the reaction H2* → 2 H* on Mo(110) precovered with 10.7 F per nm², 1.12 nm² cell by harmonic transition-state theory on rev-vdW-DF2 (remark: this method missed its lab check on clean surfaces' barriers; the layer has a lower arrangement that the search missed; any barrier to entering the layer is left out) => log10 of the reactive sticking coefficient at 300 °C, neglecting site blocking by the layer -1.8